DFT results

We ran r2SCAN on an O atom (bonded to 1 In, 1 Ga and 1 Zn; 3.79 Å from the defect) at interstitial H (charge +1; as a hydroxyl; nearest metals Zn at 2.5 Å, In at 2.8 Å, In at 2.8 Å, Ga at 3.0 Å and In at 3.1 Å) in a-InGaZnO₄ obtained at a quenching rate of 270 K ps⁻¹ (remark: such values missed their lab check; a learned potential made the glass) and found that its quadrupole coupling C_Q of ¹⁷O is 4.42 MHz and its field-gradient asymmetry η is 0.03.

We ran r2SCAN on an O atom (bonded to 3 In and 1 Ga; 2.50 Å from the defect) at interstitial H (charge +1; as a hydroxyl; nearest metals Ga at 2.4 Å, Zn at 2.5 Å, In at 2.5 Å, Zn at 2.7 Å and In at 2.7 Å) in a-In–Ga–Zn–O with cation ratio In:Ga:Zn = 4:2:3 (remark: such values missed their lab check; a learned potential made the glass; the sign means little, as η is near 1) and found that its quadrupole coupling C_Q of ¹⁷O is -2.96 MHz and its field-gradient asymmetry η is 0.95.

When an O atom (bonded to 1 In and 3 Zn; 3.74 Å from the defect) at interstitial H (charge -1; as a hydroxyl; nearest metals Zn at 2.4 Å, Zn at 2.4 Å, Zn at 2.6 Å, In at 2.9 Å and In at 3.0 Å) in a-In–Ga–Zn–O with cation ratio In:Ga:Zn = 2:1:2 is calculated with r2SCAN (remark: such values missed their lab check; a learned potential made the glass; it may ionize in a larger cell; metals trap two of the electrons, and in HSE06 such forms are almost never as stable as charge +1; includes a lasting rearrangement of the glass), the quadrupole coupling C_Q of ¹⁷O is -2.34 MHz and the field-gradient asymmetry η is 0.74.

When an O atom (bonded to 2 Ga and 2 Zn at 1.89 to 2.17 Å) in a-In–Ga–Zn–O with cation ratio In:Ga:Zn = 1:3:6 (pristine, quenched model 2) is calculated with HSE06 on r2SCAN geometries (remark: such values missed their lab check; a learned potential made the glass), the quadrupole coupling C_Q of ¹⁷O is -2.63 MHz.

When an O atom (bonded to 2 In and 1 Ga; 3.25 Å from the defect) at an O vacancy (charge +2; the missing O was bonded to 4 In; nearest metals In at 2.0 Å, In at 2.2 Å, In at 2.5 Å, Ga at 3.2 Å and In at 3.5 Å) in amorphous indium-gallium oxide (1:2 In:Ga) is calculated with r2SCAN (remark: such values missed their lab check; a learned potential made the glass; includes a lasting rearrangement of the glass), the quadrupole coupling C_Q of ¹⁷O is 5.29 MHz and the field-gradient asymmetry η is 0.48.